Relaxed structures from a DFT study of Zr substituting for Hf at the (101) twin boundary in monoclinic HfO2

They can include metastable forms and reference structures, such as a clean host or a free molecule. Learned potentials proposed many of the starting structures, and made any amorphous part.

A periodic cell (Hf79O160Zr), relaxed in r2SCAN:
240
Lattice="5.1817 7.9432 0 -5.1817 7.9432 0 0 0 33.8204" pbc="T T T"
O -1.766 4.041 1.248
O -4.609 7.104 1.181
O 0.573 7.104 1.181
O -1.766 11.984 1.248
Hf -3.203 5.662 1.312
Hf 1.979 5.662 1.312
Hf -2.815 10.161 1.424
Hf 2.367 10.161 1.424
O 0.796 3.917 1.505
O 0.796 11.86 1.505
O -1.446 8.628 1.59
O 3.736 8.628 1.59
O -1.738 6.088 2.837
O 3.444 6.088 2.837
O -4.009 9.175 2.813
O 1.172 9.175 2.813
Hf -0.196 7.686 3.042
Hf 4.985 7.686 3.042
Hf -0.628 4.256 3.132
Hf -0.628 12.199 3.132
O 0.919 5.874 3.339
O 0.919 13.817 3.339
O -2.043 10.74 3.363
O 3.138 10.74 3.363
O 0.525 3.237 4.488
O -1.689 8.13 4.514
O 3.493 8.129 4.514
O 0.525 11.18 4.487
Hf -3.228 9.748 4.708
Hf 1.953 9.748 4.708
Hf -2.79 6.308 4.819
Hf 2.392 6.308 4.819
O -1.323 4.915 5.04
O -4.344 7.924 5.008
O 0.837 7.924 5.008
O -1.323 12.858 5.04
O 1.275 5.247 6.18
O -1.744 10.186 6.202
O 3.438 10.186 6.202
O 1.275 13.19 6.18
Hf -0.193 3.857 6.4
Hf -0.193 11.8 6.4
Hf -0.638 8.365 6.501
Hf 4.544 8.365 6.502
O 0.915 2.035 6.692
O -2.115 6.986 6.733
O 3.067 6.985 6.733
O 0.915 9.979 6.692
O -1.674 4.299 7.882
O -4.705 7.289 7.853
O 0.476 7.289 7.853
O -1.675 12.242 7.883
Hf -3.226 5.907 8.087
Hf 1.956 5.907 8.088
Hf -2.786 10.416 8.181
Hf 2.397 10.417 8.179
O 0.844 4.082 8.385
O -1.307 9.034 8.414
O 3.875 9.034 8.415
O 0.844 12.025 8.385
O -3.9 9.341 9.535
O 1.283 9.343 9.532
O -1.745 6.343 9.575
O 3.437 6.345 9.576
Hf -0.191 7.96 9.764
Hf 4.989 7.959 9.766
Hf -0.636 4.525 9.868
Hf -0.637 12.466 9.869
O 0.914 6.138 10.066
O -2.104 11.074 10.088
O 3.08 11.076 10.087
O 0.913 14.081 10.066
O 0.496 3.47 11.23
O 0.493 11.409 11.228
O -1.673 8.396 11.253
O 3.516 8.399 11.261
Hf -3.223 10.017 11.45
Hf 1.964 10.019 11.448
Hf -2.787 6.573 11.559
Hf 2.399 6.575 11.562
O 0.868 8.197 11.744
O -1.357 5.143 11.781
O -4.322 8.194 11.755
O -1.357 13.085 11.78
O 1.208 5.592 12.909
O 3.438 10.448 12.929
O -1.754 10.456 12.934
O 1.209 13.528 12.908
Hf -0.202 4.125 13.138
Hf -0.201 12.068 13.138
Zr -0.634 8.63 13.227
Hf 4.549 8.637 13.228
O 0.907 2.293 13.433
O 0.917 10.247 13.43
O -2.009 7.143 13.458
O 3.182 7.147 13.457
O -4.564 7.697 14.683
O 0.629 7.7 14.697
O -1.628 4.462 14.764
O -1.627 12.408 14.767
Hf -3.201 6.16 14.852
Hf 1.99 6.16 14.85
O 0.935 4.34 15.022
Hf -2.811 10.663 14.958
Hf 2.374 10.662 14.959
O 0.934 12.282 15.026
O -1.41 9.216 15.099
O 3.778 9.219 15.09
O -1.955 6.96 16.285
O 3.227 6.965 16.287
O 0.835 2.168 16.402
O 0.835 10.111 16.404
Hf -0.286 8.144 16.467
Hf 4.896 8.145 16.463
Hf -0.284 4.172 16.723
Hf -0.286 12.114 16.723
O 0.841 6.131 16.787
O 0.837 14.081 16.783
O -1.96 10.94 16.9
O 3.224 10.937 16.9
O -1.402 5.247 18.096
O -1.401 13.191 18.096
Hf -2.808 6.689 18.225
Hf 2.374 6.689 18.226
O -4.244 8.311 18.16
O 0.938 8.31 18.161
Hf -3.196 10.135 18.337
Hf 1.986 10.134 18.337
O -1.625 8.434 18.418
O 3.557 8.435 18.419
O 0.616 3.722 18.505
O 0.617 11.667 18.504
O -2.002 3.177 19.727
O -2.001 11.12 19.726
O 0.91 6.264 19.752
O 0.91 14.207 19.75
Hf -0.633 4.665 19.956
Hf -0.2 8.095 20.046
Hf 4.981 8.095 20.045
Hf -0.632 12.609 19.956
O -1.747 6.478 20.253
O 3.435 6.477 20.253
O -3.967 9.554 20.277
O 1.214 9.554 20.277
O 0.86 4.222 21.428
O -1.353 9.114 21.401
O 3.829 9.115 21.401
O 0.86 12.165 21.428
Hf -2.782 10.546 21.621
Hf 2.4 10.546 21.621
Hf -3.22 6.044 21.732
Hf 1.962 6.044 21.733
O -1.666 4.427 21.922
O -1.666 12.37 21.922
O -4.688 7.436 21.953
O 0.494 7.436 21.954
O 0.915 2.165 23.116
O -2.104 7.105 23.093
O 3.077 7.105 23.093
O 0.915 10.108 23.116
Hf -0.636 8.495 23.313
Hf 4.546 8.495 23.313
Hf -0.191 3.986 23.415
Hf -0.191 11.93 23.415
O 1.287 5.365 23.647
O -1.744 10.317 23.606
O 3.437 10.317 23.606
O 1.287 13.308 23.647
O -1.304 5.064 24.766
O -4.337 8.052 24.796
O 0.845 8.052 24.796
O -1.304 13.008 24.766
Hf -2.784 6.444 25.001
Hf 2.397 6.444 25.001
Hf -3.225 9.879 25.093
Hf 1.956 9.879 25.093
O 0.476 3.315 25.329
O -1.673 8.271 25.298
O 3.509 8.271 25.298
O 0.476 11.259 25.329
O -2.115 10.958 26.447
O 3.067 10.958 26.447
O 0.916 6.006 26.489
O 0.916 13.949 26.489
Hf -0.637 4.393 26.679
Hf -0.637 12.336 26.679
Hf -0.192 7.828 26.781
Hf 4.989 7.828 26.781
O -1.743 6.214 26.979
O 3.439 6.214 26.979
O -3.905 9.218 27.001
O 1.276 9.218 27.001
O -1.322 8.887 28.141
O 3.86 8.887 28.141
O 0.838 3.952 28.173
O 0.838 11.895 28.173
Hf -2.79 10.279 28.361
Hf 2.392 10.279 28.361
Hf -3.228 5.776 28.473
Hf 1.954 5.776 28.473
O -1.688 4.158 28.667
O -4.656 7.208 28.693
O 0.525 7.208 28.693
O -1.688 12.101 28.667
O 0.919 1.903 29.842
O -2.043 6.769 29.817
O 3.139 6.769 29.817
O 0.919 9.846 29.842
Hf -0.628 8.228 30.048
Hf 4.554 8.228 30.048
Hf -0.196 3.714 30.138
Hf -0.196 11.658 30.138
O -1.737 10.059 30.343
O 3.444 10.059 30.343
O 1.173 5.203 30.368
O 1.173 13.146 30.368
O -1.446 4.656 31.59
O -1.446 12.6 31.59
O -4.385 7.888 31.675
O 0.797 7.888 31.675
Hf -2.815 6.189 31.757
Hf 2.367 6.189 31.757
O -1.766 8.013 31.933
O 3.416 8.013 31.933
Hf -3.202 9.633 31.868
Hf 1.98 9.634 31.868
O 0.573 3.133 32
O 0.573 11.076 32
O 1.128 5.386 33.193
O 1.128 13.329 33.193
O -1.666 10.186 33.31
O 3.515 10.186 33.31
Hf -0.544 4.208 33.371
Hf -0.544 12.152 33.371
Hf -0.544 8.18 33.63
Hf 4.638 8.18 33.63
O -1.667 6.214 33.69
O 3.515 6.214 33.69
O -4.053 9.357 33.808
O 1.128 9.358 33.808

A periodic cell (Hf79O160Zr), relaxed in r2SCAN:
240
Lattice="5.1817 7.9432 0 -5.1817 7.9432 0 0 0 33.8204" pbc="T T T"
Hf -2.722 7.963 0.128
Hf 2.459 7.963 0.128
O -3.845 5.997 0.189
O 1.337 5.997 0.189
O -1.05 9.141 0.306
O 4.132 9.141 0.306
O -1.605 6.888 1.5
O 3.577 6.888 1.5
O 1.237 3.824 1.567
Hf -0.199 5.445 1.631
O 1.237 11.767 1.567
Hf -0.199 13.388 1.631
Hf 0.189 2.001 1.743
Hf 0.189 9.944 1.743
O -1.382 3.7 1.824
O -1.382 11.643 1.824
O -3.625 8.411 1.909
O 1.557 8.411 1.909
O -1.006 8.958 3.132
O 4.176 8.958 3.132
O 1.266 5.87 3.156
O 1.266 13.814 3.156
Hf -2.375 7.469 3.361
Hf 2.807 7.469 3.361
Hf 2.375 4.039 3.451
Hf 2.375 11.983 3.451
O 0.96 2.58 3.682
O -1.26 5.657 3.658
O 0.96 10.523 3.682
O -1.26 13.601 3.658
O -1.653 3.021 4.806
O -3.867 7.913 4.833
O 1.314 7.913 4.833
O -1.653 10.964 4.806
Hf -0.225 1.588 5.026
Hf -0.225 9.531 5.027
Hf 0.213 6.091 5.138
Hf 0.213 14.034 5.138
O -1.341 7.707 5.327
O 3.841 7.707 5.327
O 1.681 4.698 5.359
O 1.68 12.641 5.359
O 1.26 2.026 6.521
O -0.903 5.03 6.499
O 1.26 9.969 6.521
O -0.903 12.974 6.499
Hf -2.371 3.64 6.718
Hf -2.371 11.583 6.718
Hf -2.816 8.148 6.82
Hf 2.366 8.148 6.821
O -1.263 9.761 7.011
O 3.919 9.761 7.011
O -4.293 6.769 7.052
O 0.889 6.769 7.052
O 1.33 4.082 8.201
O -1.703 7.071 8.171
O 3.479 7.071 8.172
O 1.329 12.025 8.201
Hf -0.223 5.691 8.406
Hf -0.223 13.634 8.407
Hf 0.219 2.256 8.498
Hf 0.218 10.199 8.499
O -1.334 3.865 8.703
O -3.484 8.818 8.733
O 1.697 8.818 8.734
O -1.334 11.808 8.704
O -3.924 6.129 9.894
O 1.259 6.128 9.895
O -0.894 9.122 9.854
O 4.288 9.122 9.853
Hf -2.371 7.742 10.084
Hf 2.811 7.742 10.085
Hf 2.367 4.307 10.187
Hf 2.367 12.251 10.186
O 0.901 2.915 10.405
O -1.264 5.922 10.384
O 0.901 10.858 10.406
O -1.265 13.865 10.385
O -1.682 3.254 11.544
O -1.681 11.196 11.548
O -3.845 8.18 11.578
O 1.336 8.182 11.58
Hf -0.219 1.857 11.765
Hf -0.217 9.8 11.768
Hf 0.221 6.357 11.88
Hf 0.219 14.303 11.88
O 1.647 4.923 12.1
O -1.317 7.977 12.073
O 3.863 7.978 12.073
O 1.645 12.869 12.099
O 1.26 2.285 13.241
O -0.965 5.367 13.224
O 1.253 10.232 13.249
O -0.969 13.315 13.228
Hf -2.383 3.91 13.454
Hf -2.807 8.417 13.542
Hf 2.369 8.421 13.546
Hf -2.379 11.85 13.455
O -1.28 2.079 13.739
O -4.18 6.933 13.776
O 1.005 6.929 13.775
O -1.27 10.019 13.751
O -1.557 7.477 14.998
O 3.628 7.491 15.003
O 1.38 4.251 15.087
O 1.372 12.191 15.081
Hf -0.192 5.944 15.165
Hf -0.193 13.89 15.166
Zr 0.193 2.49 15.276
O -1.252 4.129 15.34
Hf 0.194 10.444 15.276
O -1.242 12.065 15.342
O -3.567 9.001 15.407
O 1.601 9.002 15.408
O 1.045 6.75 16.604
O -4.135 6.751 16.603
O -1.339 9.891 16.721
O 3.825 9.902 16.735
Hf -2.457 7.922 16.783
Hf 2.715 7.927 16.783
Hf -2.465 3.954 17.041
Hf -2.463 11.896 17.04
O -1.34 5.923 17.102
O 3.84 5.922 17.098
O 1.054 2.766 17.227
O 1.044 10.723 17.217
O 1.6 5.028 18.41
O 1.6 12.974 18.413
Hf 0.195 6.472 18.544
O -1.239 8.094 18.48
O 3.942 8.094 18.478
Hf 0.196 14.417 18.544
Hf -0.195 1.977 18.66
O -3.802 8.216 18.739
O 1.379 8.218 18.736
Hf -0.192 9.919 18.655
O -1.557 3.515 18.824
O -1.559 11.452 18.821
O 1.002 2.96 20.047
O 1.004 10.903 20.044
O -1.269 6.05 20.07
O 3.912 6.048 20.068
Hf 2.371 4.449 20.273
Hf -2.811 4.45 20.274
Hf -2.379 7.88 20.364
Hf 2.803 7.878 20.364
O -3.926 6.261 20.572
O 1.256 6.26 20.57
O -0.965 9.34 20.595
O 4.216 9.339 20.596
O -1.318 4.006 21.747
O -3.533 8.898 21.72
O 1.648 8.896 21.719
O -1.318 11.949 21.745
Hf 0.221 2.388 21.941
Hf 0.221 10.33 21.939
Hf -0.217 5.828 22.051
Hf -0.217 13.771 22.051
O 1.337 4.212 22.24
O 1.337 12.154 22.24
O -1.684 7.221 22.272
O 3.497 7.22 22.271
O -1.264 1.949 23.434
O -4.283 6.888 23.412
O 0.899 6.888 23.412
O -1.264 9.893 23.434
Hf -2.814 8.279 23.632
Hf 2.367 8.279 23.631
Hf -2.37 3.771 23.734
Hf -2.37 11.714 23.734
O 1.258 2.158 23.924
O 1.259 10.1 23.924
O -0.892 5.149 23.966
O -0.892 13.092 23.965
O 1.699 4.848 25.084
O -1.333 7.836 25.115
O 3.848 7.836 25.114
O 1.699 12.791 25.084
Hf 0.219 6.228 25.32
Hf 0.219 14.171 25.32
Hf -0.223 1.719 25.412
Hf -0.222 9.662 25.412
O -1.703 3.1 25.647
O -3.852 8.054 25.617
O 1.33 8.054 25.617
O -1.703 11.043 25.647
O 0.888 2.798 26.766
O -1.262 5.79 26.807
O 0.889 10.741 26.766
O -1.262 13.733 26.807
Hf 2.366 4.176 26.998
Hf 2.366 12.12 26.998
Hf -2.371 7.611 27.1
Hf 2.811 7.611 27.1
O 1.26 5.998 27.298
O -0.903 9.002 27.319
O 4.279 9.002 27.32
O 1.26 13.941 27.297
O -1.341 3.736 28.492
O -3.501 8.67 28.46
O 1.681 8.67 28.459
O -1.341 11.679 28.492
Hf 0.213 2.119 28.681
Hf 0.213 10.063 28.68
Hf -0.225 5.56 28.792
Hf -0.225 13.503 28.792
O 1.315 3.941 28.986
O -1.653 6.992 29.012
O 3.529 6.992 29.012
O 1.314 11.884 28.985
O -4.221 6.552 30.136
O 0.96 6.552 30.136
O -1.259 9.629 30.16
O 3.922 9.629 30.161
Hf -2.806 8.011 30.367
Hf 2.375 8.011 30.367
Hf -2.375 11.441 30.457
Hf 2.807 11.441 30.457
O -1.006 4.986 30.687
O -3.916 9.842 30.662
O 1.266 9.842 30.662
O -1.006 12.929 30.687
O 1.557 4.439 31.909
O 1.557 12.383 31.909
O -1.382 7.672 31.994
O 3.8 7.672 31.994
Hf 0.189 5.972 32.076
Hf 0.189 13.916 32.076
Hf -0.199 1.474 32.187
Hf -0.199 9.417 32.187
O -1.605 2.916 32.319
O -3.944 7.796 32.252
O 1.237 7.796 32.252
O -1.605 10.859 32.319
O -1.05 5.17 33.512
O -1.05 13.113 33.512
O -3.845 9.969 33.629
O 1.337 9.969 33.63
Hf 2.46 3.992 33.69
Hf 2.46 11.935 33.69

A periodic cell (Hf79O160Zr), relaxed in r2SCAN:
240
Lattice="5.1817 7.9432 0 -5.1817 7.9432 0 0 0 33.8204" pbc="T T T"
Hf -2.721 7.964 0.129
Hf 2.46 7.964 0.129
O -3.844 5.998 0.19
O 1.338 5.998 0.19
O -1.049 9.142 0.307
O 4.132 9.142 0.307
O -1.604 6.888 1.5
O 3.578 6.888 1.501
O 1.238 3.825 1.567
Hf -0.198 5.446 1.632
O 1.238 11.768 1.567
Hf -0.198 13.389 1.632
Hf 0.19 2.001 1.743
Hf 0.19 9.944 1.743
O -1.381 3.701 1.825
O -1.381 11.644 1.825
O -3.623 8.411 1.91
O 1.558 8.412 1.91
O -1.005 8.958 3.132
O 4.177 8.958 3.133
O 1.267 5.871 3.157
O 1.267 13.814 3.157
Hf -2.373 7.47 3.362
Hf 2.808 7.47 3.362
Hf 2.377 4.04 3.452
Hf 2.376 11.983 3.452
O 0.962 2.581 3.683
O -1.258 5.658 3.658
O 0.962 10.524 3.683
O -1.258 13.601 3.659
O -1.652 3.021 4.807
O -3.866 7.913 4.833
O 1.316 7.913 4.833
O -1.652 10.964 4.807
Hf -0.223 1.589 5.027
Hf -0.223 9.532 5.027
Hf 0.215 6.091 5.138
Hf 0.215 14.035 5.139
O -1.339 7.708 5.327
O 3.842 7.708 5.327
O 1.682 4.699 5.359
O 1.682 12.642 5.36
O 1.262 2.027 6.522
O -0.901 5.03 6.5
O 1.262 9.97 6.522
O -0.901 12.974 6.499
Hf -2.37 3.64 6.72
Hf -2.369 11.583 6.719
Hf -2.814 8.149 6.821
Hf 2.368 8.149 6.822
O -1.261 9.761 7.012
O 3.921 9.762 7.012
O -4.292 6.77 7.053
O 0.89 6.77 7.053
O 1.331 4.083 8.203
O -1.702 7.071 8.172
O 3.48 7.071 8.173
O 1.331 12.026 8.203
Hf -0.221 5.692 8.407
Hf -0.221 13.634 8.407
Hf 0.219 2.256 8.501
Hf 0.221 10.2 8.5
O -1.332 3.865 8.706
O -3.481 8.82 8.735
O 1.701 8.82 8.735
O -1.332 11.808 8.703
O -3.921 6.13 9.895
O 1.259 6.132 9.892
O -0.889 9.119 9.854
O 4.29 9.12 9.854
Hf -2.368 7.744 10.085
Hf 2.812 7.742 10.086
Hf 2.367 4.307 10.184
Hf 2.369 12.251 10.188
O 0.901 2.915 10.408
O -1.263 5.922 10.386
O 0.902 10.859 10.408
O -1.262 13.864 10.387
O -1.683 3.25 11.549
O -1.68 11.191 11.539
O -3.842 8.183 11.579
O 1.338 8.183 11.583
Hf -0.218 1.856 11.77
Hf -0.215 9.8 11.77
Hf 0.217 6.363 11.88
Hf 0.226 14.306 11.878
O 1.644 4.927 12.09
O -1.317 7.978 12.074
O 3.865 7.978 12.075
O 1.65 12.87 12.1
O -0.963 5.368 13.227
O -0.956 13.317 13.227
O 1.246 2.28 13.255
O 1.257 10.234 13.25
Hf -2.379 3.908 13.458
Hf -2.81 8.422 13.548
Hf 2.372 8.421 13.549
Zr -2.38 11.861 13.46
O -1.274 2.077 13.754
O -4.175 6.932 13.777
O 1.008 6.925 13.777
O -1.264 10.015 13.752
O -1.559 7.48 15.002
O 3.623 7.481 15.001
O 1.37 4.245 15.105
O 1.378 12.191 15.085
Hf -0.193 5.946 15.168
Hf -0.187 13.892 15.169
Hf 0.192 2.498 15.282
O -1.243 4.123 15.343
Hf 0.196 10.445 15.279
O -3.579 9.002 15.411
O 1.601 9.001 15.409
O -1.234 12.069 15.352
O -4.134 6.75 16.606
O 1.045 6.751 16.605
O -1.34 9.893 16.721
O 3.84 9.892 16.722
Hf -2.462 7.929 16.782
Hf 2.718 7.926 16.783
Hf -2.463 3.956 17.041
Hf -2.466 11.898 17.042
O -1.341 5.921 17.102
O 3.84 5.926 17.103
O 1.049 2.768 17.224
O 1.048 10.719 17.219
O 1.599 5.029 18.413
O 1.6 12.974 18.413
Hf 0.195 6.474 18.545
O -1.241 8.095 18.48
O 3.94 8.095 18.481
Hf 0.194 14.417 18.546
Hf -0.193 1.974 18.658
O -3.805 8.217 18.741
O 1.377 8.218 18.739
Hf -0.192 9.918 18.656
O -1.561 3.507 18.822
O -1.561 11.451 18.823
O 1.001 2.961 20.047
O 1.002 10.904 20.045
O -1.27 6.048 20.07
O 3.912 6.048 20.07
Hf -2.811 4.449 20.275
Hf 2.37 4.449 20.275
Hf -2.38 7.879 20.365
Hf 2.802 7.879 20.365
O -3.926 6.26 20.572
O 1.255 6.26 20.571
O -0.964 9.338 20.596
O 4.218 9.337 20.598
O -1.319 4.006 21.747
O -3.532 8.898 21.721
O 1.649 8.898 21.72
O -1.319 11.949 21.747
Hf 0.221 2.387 21.941
Hf 0.22 10.33 21.94
Hf -0.217 5.827 22.052
Hf -0.217 13.77 22.052
O 1.337 4.211 22.241
O 1.337 12.154 22.24
O -1.685 7.22 22.273
O 3.496 7.219 22.273
O -1.264 1.949 23.435
O -4.283 6.889 23.413
O 0.898 6.889 23.413
O -1.264 9.892 23.435
Hf -2.815 8.279 23.632
Hf 2.367 8.279 23.632
Hf -2.37 3.77 23.735
Hf -2.37 11.714 23.735
O 1.259 2.157 23.925
O 1.259 10.1 23.925
O -0.892 5.149 23.966
O -0.892 13.092 23.966
O 1.699 4.848 25.085
O -1.334 7.836 25.115
O 3.848 7.836 25.116
O 1.699 12.791 25.085
Hf 0.219 6.228 25.32
Hf 0.219 14.171 25.32
Hf -0.222 1.719 25.413
Hf -0.222 9.662 25.413
O -1.703 3.099 25.648
O -3.852 8.054 25.618
O 1.33 8.054 25.618
O -1.703 11.042 25.648
O 0.888 2.798 26.767
O -1.262 5.79 26.808
O 0.888 10.742 26.767
O -1.262 13.733 26.808
Hf 2.366 4.177 26.998
Hf 2.366 12.12 26.998
Hf -2.371 7.612 27.101
Hf 2.811 7.611 27.101
O 1.261 5.998 27.298
O -0.902 9.002 27.32
O 4.279 9.002 27.32
O 1.261 13.941 27.298
O -1.34 3.736 28.492
O -3.5 8.67 28.46
O 1.681 8.67 28.46
O -1.34 11.679 28.492
Hf 0.214 2.12 28.681
Hf 0.214 10.063 28.681
Hf -0.224 5.56 28.793
Hf -0.224 13.503 28.793
O 1.315 3.942 28.986
O -1.653 6.992 29.013
O 3.529 6.992 29.013
O 1.315 11.885 28.986
O -4.221 6.553 30.137
O 0.961 6.553 30.137
O -1.259 9.629 30.161
O 3.923 9.63 30.161
Hf -2.806 8.012 30.368
Hf 2.376 8.012 30.368
Hf -2.374 11.441 30.458
Hf 2.808 11.441 30.458
O -1.005 4.987 30.688
O -3.915 9.843 30.663
O 1.266 9.843 30.663
O -1.005 12.93 30.688
O 1.558 4.44 31.91
O 1.558 12.383 31.91
O -1.381 7.672 31.995
O 3.801 7.672 31.995
Hf 0.189 5.973 32.077
Hf 0.189 13.916 32.077
Hf -0.198 1.474 32.188
Hf -0.198 9.417 32.188
O -1.604 2.917 32.319
O -3.944 7.796 32.252
O 1.238 7.796 32.253
O -1.604 10.86 32.319
O -1.049 5.17 33.513
O -1.049 13.113 33.513
O -3.844 9.969 33.63
O 1.338 9.969 33.63
Hf 2.46 3.992 33.691
Hf 2.461 11.936 33.691

A periodic cell (Hf79O160Zr), relaxed in r2SCAN:
240
Lattice="5.1817 7.9432 0 -5.1817 7.9432 0 0 0 33.8204" pbc="T T T"
Hf -2.722 7.963 0.128
Hf 2.46 7.963 0.129
O -3.845 5.997 0.189
O 1.337 5.997 0.189
O -1.05 9.141 0.307
O 4.131 9.141 0.306
O -1.605 6.888 1.5
O 3.577 6.888 1.5
O 1.237 3.824 1.567
Hf -0.199 5.445 1.632
O 1.237 11.767 1.567
Hf -0.199 13.388 1.632
Hf 0.189 2.001 1.743
Hf 0.189 9.944 1.743
O -1.382 3.7 1.825
O -1.382 11.643 1.825
O -3.625 8.411 1.909
O 1.557 8.411 1.909
O -1.006 8.958 3.132
O 4.176 8.958 3.132
O 1.266 5.871 3.157
O 1.266 13.814 3.157
Hf -2.375 7.469 3.361
Hf 2.807 7.469 3.362
Hf 2.375 4.04 3.452
Hf 2.375 11.983 3.452
O 0.96 2.58 3.683
O -1.26 5.657 3.658
O 0.96 10.523 3.683
O -1.259 13.601 3.658
O -1.653 3.02 4.807
O -3.867 7.912 4.833
O 1.315 7.912 4.833
O -1.653 10.964 4.807
Hf -0.225 1.588 5.027
Hf -0.225 9.531 5.027
Hf 0.213 6.091 5.138
Hf 0.213 14.034 5.138
O -1.341 7.707 5.327
O 3.841 7.707 5.327
O 1.681 4.698 5.359
O 1.681 12.641 5.359
O 1.26 2.026 6.521
O -0.903 5.03 6.5
O 1.26 9.969 6.521
O -0.903 12.973 6.5
Hf -2.371 3.64 6.719
Hf -2.371 11.582 6.719
Hf -2.816 8.148 6.821
Hf 2.366 8.148 6.821
O -1.262 9.761 7.011
O 3.919 9.761 7.012
O -4.293 6.769 7.053
O 0.888 6.769 7.053
O 1.33 4.082 8.202
O -1.703 7.07 8.172
O 3.479 7.071 8.171
O 1.33 12.026 8.202
Hf -0.222 5.69 8.407
Hf -0.223 13.633 8.407
Hf 0.218 2.256 8.499
Hf 0.219 10.199 8.499
O -1.333 3.864 8.705
O -3.483 8.819 8.734
O 1.699 8.819 8.734
O -1.333 11.807 8.704
O -3.923 6.128 9.896
O 1.259 6.128 9.895
O -0.892 9.12 9.853
O 4.289 9.12 9.854
Hf -2.369 7.742 10.085
Hf 2.812 7.742 10.085
Hf 2.367 4.306 10.187
Hf 2.368 12.25 10.188
O 0.899 2.916 10.406
O -1.264 5.921 10.386
O 0.9 10.859 10.406
O -1.264 13.864 10.384
O -1.683 3.249 11.548
O -1.685 11.19 11.547
O -3.844 8.185 11.577
O 1.337 8.181 11.579
Hf -0.216 1.855 11.768
Hf -0.216 9.799 11.767
Hf 0.221 6.358 11.88
Hf 0.222 14.302 11.878
O 1.646 4.923 12.099
O -1.317 7.978 12.073
O 3.864 7.978 12.075
O 1.647 12.866 12.101
O 1.256 2.289 13.249
O -0.966 5.369 13.226
O 1.256 10.231 13.248
O -0.97 13.31 13.217
Hf -2.377 3.906 13.456
Hf -2.807 8.424 13.544
Hf 2.369 8.422 13.546
Hf -2.38 11.85 13.455
O -1.269 10.02 13.75
O -1.269 2.077 13.752
O -4.171 6.931 13.768
O 1.005 6.929 13.775
O -1.557 7.483 15
O 3.616 7.492 15.001
O 1.379 4.246 15.084
O 1.391 12.173 15.088
Hf -0.191 5.947 15.165
Zr -0.192 13.893 15.169
Hf 0.196 2.502 15.277
O -1.236 4.124 15.343
Hf 0.196 10.442 15.278
O -1.244 12.06 15.341
O -3.581 9.001 15.407
O 1.595 8.998 15.408
O 1.047 6.746 16.604
O -4.13 6.753 16.613
O -1.342 9.893 16.722
O 3.839 9.895 16.72
Hf -2.458 7.93 16.781
Hf 2.714 7.929 16.785
Hf -2.464 3.953 17.037
Hf -2.465 11.899 17.041
O -1.342 5.923 17.1
O 3.834 5.924 17.109
O 1.047 2.776 17.217
O 1.047 10.716 17.22
O 1.597 5.028 18.413
O 1.598 12.971 18.411
Hf 0.194 6.472 18.544
O -1.24 8.095 18.48
O 3.942 8.097 18.479
Hf 0.197 14.419 18.549
Hf -0.192 1.976 18.656
O -3.804 8.222 18.742
O 1.379 8.217 18.736
Hf -0.193 9.919 18.656
O -1.56 3.509 18.821
O -1.561 11.452 18.821
O 1.002 2.96 20.046
O 1.003 10.902 20.045
O -1.271 6.049 20.069
O 3.912 6.049 20.07
Hf -2.811 4.449 20.272
Hf 2.37 4.45 20.274
Hf -2.379 7.88 20.365
Hf 2.802 7.88 20.365
O -3.927 6.261 20.57
O 1.255 6.261 20.571
O -0.965 9.339 20.596
O 4.217 9.339 20.596
O -1.319 4.006 21.746
O -3.534 8.898 21.72
O 1.648 8.898 21.72
O -1.319 11.949 21.746
Hf 0.22 2.387 21.94
Hf 0.221 10.331 21.94
Hf -0.218 5.828 22.051
Hf -0.218 13.771 22.052
O 1.337 4.212 22.24
O 1.337 12.155 22.239
O -1.685 7.22 22.272
O 3.497 7.221 22.272
O -1.265 1.95 23.434
O -4.283 6.888 23.412
O 0.898 6.888 23.412
O -1.265 9.893 23.434
Hf -2.815 8.279 23.632
Hf 2.367 8.279 23.632
Hf -2.371 3.771 23.734
Hf -2.371 11.714 23.734
O 1.258 2.158 23.925
O 1.258 10.101 23.924
O -0.893 5.149 23.966
O -0.893 13.092 23.966
O 1.698 4.848 25.085
O -1.334 7.836 25.115
O 3.848 7.836 25.115
O 1.698 12.791 25.085
Hf 0.218 6.228 25.32
Hf 0.218 14.171 25.32
Hf -0.223 1.719 25.412
Hf -0.223 9.662 25.412
O -1.703 3.1 25.647
O -3.852 8.054 25.617
O 1.33 8.054 25.617
O -1.703 11.043 25.647
O 0.888 2.798 26.766
O -1.263 5.79 26.808
O 0.888 10.741 26.766
O -1.263 13.733 26.808
Hf 2.366 4.177 26.998
Hf 2.366 12.12 26.998
Hf -2.371 7.611 27.1
Hf 2.81 7.611 27.1
O 1.26 5.998 27.298
O -0.903 9.002 27.32
O 4.279 9.002 27.32
O 1.26 13.941 27.298
O -1.341 3.736 28.492
O -3.501 8.67 28.46
O 1.681 8.67 28.46
O -1.341 11.679 28.492
Hf 0.213 2.119 28.681
Hf 0.213 10.063 28.681
Hf -0.225 5.56 28.792
Hf -0.225 13.503 28.792
O 1.314 3.941 28.986
O -1.653 6.992 29.012
O 3.529 6.992 29.012
O 1.314 11.884 28.986
O -4.222 6.552 30.137
O 0.96 6.552 30.137
O -1.26 9.629 30.161
O 3.922 9.629 30.161
Hf -2.807 8.011 30.367
Hf 2.375 8.011 30.367
Hf -2.375 11.441 30.457
Hf 2.807 11.441 30.458
O -1.006 4.986 30.687
O -3.916 9.842 30.663
O 1.266 9.842 30.663
O -1.006 12.93 30.687
O 1.557 4.439 31.91
O 1.557 12.383 31.91
O -1.382 7.672 31.994
O 3.8 7.672 31.994
Hf 0.189 5.972 32.076
Hf 0.188 13.915 32.076
Hf -0.199 1.474 32.187
Hf -0.199 9.417 32.187
O -1.605 2.916 32.319
O -3.945 7.796 32.252
O 1.237 7.796 32.252
O -1.605 10.859 32.319
O -1.05 5.17 33.513
O -1.05 13.113 33.513
O -3.845 9.969 33.63
O 1.337 9.969 33.63
Hf 2.459 3.992 33.691
Hf 2.46 11.935 33.691
